First-principles data

formula, symmetry, system, functional, remark, volume occupied by a single inserted P atom [Å3], change in total magnetization of the cell upon insertion of one P atom [μ_B]
Sr3Y(BO3)3, R-3, interstitial P, r²SCAN, -, 35.8, 1
Ni₃Si₂, "Cmcm, orthorhombic", P interstitial defect (Pᵢ), r²SCAN, -, 14.3, 0.00
Mo3Si4, I4/mmm, interstitial P, r²SCAN, -, 21.0, 0.00
thortveitite-type Sc2Ge2O7, C2/m, interstitial P, r²SCAN, -, 11.7, 1
rock-salt InP, "Fm-3m, cubic", P self-interstitial (Pᵢ), r²SCAN, -, 31.8, 0.00
Dy₂FeN₃, "Immm, orthorhombic", P interstitial defect (Pᵢ), r²SCAN, 4f moments left out, 21.1, 0.00